Q: What does r2SCAN give for the (103) surface of N2SbTh2 in I4/mmm?
A: The work function is 2.88 eV.

Task: estimate the r2SCAN+rVV10 result for the (112) surface of ZrIn3 in I4/mmm.
Answer: work function 3.99 eV

Q: What does PBE give for the (110) surface of Ge2S3Th5 in I4/mmm?
A: The work function is 3.04 eV.

Q: What does r2SCAN give for the (11-1) surface of AcB2C2Th in P2/m?
A: The work function is 2.36 eV.

Q: What does r2SCAN give for the (0001) surface of Ti2Pb2O in P-3m1?
A: The work function is 4.37 eV.

Task: estimate the PBE result for the (010) surface of SrCe4Rh5 in Cmcm.
Answer: work function 2.35 eV

Task: estimate the r2SCAN+rVV10 result for the (201) surface of P2Th in P21/m.
Answer: work function 3.84 eV

In experiments on Pt2Si (I4/mmm), the work function is 5.6 eV (approximate mid-value of reported values).
Q: What does r2SCAN give for the (213) surface of tetragonal Pt2Si?
A: The work function is 5.17 eV.

Q: What does PBE give for the (100) surface of RhHg2 in P4/mmm?
A: The work function is 4.29 eV.

Task: estimate the r2SCAN result for the (101) surface of CuPt2Zn in P4/mmm.
Answer: work function 4.91 eV

Task: estimate the r2SCAN result for the (001) surface of Ba2PdAu in Pmmn.
Answer: work function 1.92 eV

Task: estimate the r2SCAN result for the (100) surface of MgNi2Pr2 in P4/mbm (no spin).
Answer: work function 3.24 eV

Task: estimate the r2SCAN result for the (311) surface of AlOs2Zr in Fm-3m.
Answer: work function 3.63 eV

Task: estimate the r2SCAN result for the (110) surface of ThAs2 in P4/nmm.
Answer: work function 3.63 eV

Task: estimate the r2SCAN result for the (201) surface of LiNi2Pr2 in P4/mbm (no spin).
Answer: work function 2.97 eV

Q: What does r2SCAN give for the (211) surface of Th2Rh in I4/mcm?
A: The work function is 3.34 eV.

Q: What does r2SCAN give for the (110) surface of Ga4Mn in Im-3m (no spin)?
A: The work function is 3.61 eV.

Task: estimate the r2SCAN result for the (111) surface of BaLaSSn in Cmcm.
Answer: work function 2.67 eV

Q: What does PBE give for the (001) surface of BaMgSi in P4/nmm?
A: The work function is 1.70 eV.

Q: What does r2SCAN+rVV10 give for the (001) surface of Na2Ti8Os5Rh4 in I4/mmm?
A: The work function is 2.39 eV.

Q: What does r2SCAN give for the (100) surface of Ba2HPd in I41/amd?
A: The work function is 2.18 eV.

Q: What does r2SCAN give for the (20-1) surface of B2LaRh3 in C2/m?
A: The work function is 3.67 eV.

Q: What does r2SCAN give for the (111) surface of CuNiY2 in Fm-3m (no spin)?
A: The work function is 2.96 eV.

Q: What does r2SCAN+rVV10 give for the (10-12) surface of AsAuBa in P63/mmc?
A: The work function is 3.13 eV.